r2SCAN predicts that TiCuAl (space group Cmcm, no. 63) (no spin) has a theoretical band gap E<sub>g</sub> of 0.00 eV.

r²SCAN+rVV10 gives KLiS (space group P4/nmm, no. 129) a theoretical band gap E<sub>g</sub> of 3.75 eV.

HSE06 gives RbMn4AsSe3 (space group Amm2) a theoretical band gap E<sub>g</sub> of 2.31 eV.

PBEsol predicts that Sc<sub>2</sub>Co (space group P6<sub>2</sub>22, no. 180) has a theoretical band gap E<sub>g</sub> of 0.00 eV.